Simulation summary

cubic MnAl10 (Fd-3m), (100) surface plane, outermost layer 2 Al, subsurface 4 Al by r²SCAN -> work function φ 4.35 eV